Calculated properties

PBEsol+SOC predicts that the (110) surface of brannerite O6Ti2U (6.8 Å thick layer) has a largest atomic spin magnetic moment of 1.416 Bohr magnetons and a max. abs. orbital moment on a single atom of 2.444 Bohr magnetons.
DFT (PBEsol) gives Br6LiRb2Rh (space group P-3m1) (remark: without LO-TO splitting) a maximum zone-center phonon frequency (no LO-TO splitting) of 291 1/cm.